Simulation summary

Zr-Pd-Al compound ZrPdAl [No. 74] | GGA-PBEsol (remark: doubtful: a missing or small moment may come from starting with too little spin, or none) | electronic DOS in a window of about ±0.4 eV centered on the Fermi energy: 0.949 states/eV per atom
Zn2Ni2La4BC [No. 139] | HSEsol+SOC | electronic DOS in a window of about ±0.4 eV centered on the Fermi energy: 0.582 states/eV per atom
Ta2TiMo9 [Immm] | r2SCAN+SOC | electronic DOS in a window of about ±0.4 eV centered on the Fermi energy: 0.562 states/eV per atom | formation energy referenced to the Fm-3m phases of TaMo3 and TiMo3: -3.333 meV/atom
Y-Pd-Li compound Y3PdLi2 [No. 123] | r²SCAN | electronic DOS in a window of about ±0.4 eV centered on the Fermi energy: 0.884 states/eV per atom | highest phonon frequency at q = 0 for the cell used in the calculation: 339.9 cm-1
Nb-Rh-Pt compound Nb6RhPt [No. 200] | GGA-PBEsol | electronic DOS in a window of about ±0.4 eV centered on the Fermi energy: 0.988 states/eV per atom | isotropic shear modulus μ (Hill approximation): 89.64 GPa | polycrystalline Young's modulus (Hill): 237.1 GPa | highest phonon frequency at q = 0 for the cell used in the calculation: 273.0 cm-1 | formation energy referenced to the Pm-3n phases of Nb3Pt and Nb3Rh: -2.099 meV/atom | isotropic Poisson ratio (VRH): 0.322
germanium [No. 166] | HSEsol (remark: doubtful) | electronic DOS in a window of about ±0.4 eV centered on the Fermi energy: 0.297 states/eV per atom | highest phonon frequency at q = 0 for the cell used in the calculation: 202.3 cm-1
Sr-Cd-In-Sn compound SrCd2InSn [No. 42] | vdW-DF-cx | electronic DOS in a window of about ±0.4 eV centered on the Fermi energy: 0.245 states/eV per atom
Co-Ni-Zn compound CoNiZn2 [No. 139] | SOGGA | electronic DOS in a window of about ±0.4 eV centered on the Fermi energy: 0.878 states/eV per atom
FeYOSe2 [No. 12] | PBEsol+SOC | electronic DOS in a window of about ±0.4 eV centered on the Fermi energy: 0.739 states/eV per atom | maximum local spin moment: 1.466 μ_B | highest atom-resolved orbital moment mL in absolute value: 0.140 μ_B
Mn3Pt [P4mm] | GGA-PBEsol (remark: not the ground state) | electronic DOS in a window of about ±0.4 eV centered on the Fermi energy: 1.080 states/eV per atom | highest phonon frequency at q = 0 for the cell used in the calculation: 276.4 cm-1 | maximum local spin moment: 2.297 μ_B [measured: Mn3Pt (phase not stated): ordered moment = 3 μB (for Mn, 77 K, atomically ordered)]
ZrTiN2 [C2/m] | r²SCAN | electronic DOS in a window of about ±0.4 eV centered on the Fermi energy: 0.429 states/eV per atom | highest phonon frequency at q = 0 for the cell used in the calculation: 613.8 cm-1
Mn6InGaC2 [Fm-3m] | LDA (VWN) | electronic DOS in a window of about ±0.4 eV centered on the Fermi energy: 1.108 states/eV per atom | electron spin polarization in an energy window around EF: -32.77 % | maximum local spin moment: 2.058 μ_B
Al2Ga4N4SbP [No. 8], (100) biaxial strain, ε∥ = +3%, ε⊥ = 0 | SOGGA | electronic DOS in a window of about ±0.4 eV centered on the Fermi energy: 0.181 states/eV per atom | strain energy: 24.41 meV/atom | average in-plane stress (tensile positive): 8.608 GPa
ruthenium nickel palladium phosphide (Ru4NiPd3P4) [No. 215] | LAK (remark: doubtful) | electronic DOS in a window of about ±0.4 eV centered on the Fermi energy: 0.488 states/eV per atom
Rh5Co [P4/mmm] | PBEsol+SOC | electronic DOS in a window of about ±0.4 eV centered on the Fermi energy: 1.387 states/eV per atom | maximum local spin moment: 1.515 μ_B | highest atom-resolved orbital moment mL in absolute value: 0.072 μ_B
Al3GaTe4 [Pm-3m] | GGA-PBEsol | electronic DOS in a window of about ±0.4 eV centered on the Fermi energy: 0.351 states/eV per atom | highest phonon frequency at q = 0 for the cell used in the calculation: 173.8 cm-1